With r²SCAN, we obtain for Al on Hf's site paired with one Hf vacancy in Al$_3$Hf (space group I4/mmm, no. 139) (Strukturbericht D0_22) (remark: not checked against measurements; its lowest form is 2 × Hf vacancy plus Al interstitial) an association energy (2 × Hf vacancy and Al interstitial, positive = bound) of 1.15 eV.